Within r2SCAN, against HSE06's band edges, H_i in Dy2O3 (P-3m1, no. 164) (remark: 4f levels left out) is found to have a defect's donor level, below the conduction-band bottom of 2.42 eV, a defect's deepest level, from the nearer band edge of 2.42 eV, a defect's acceptor level, above the valence-band top of 3.33 eV and a formation energy of interstitial H⁺ at the valence-band top, from H2 gas of -1.31 eV.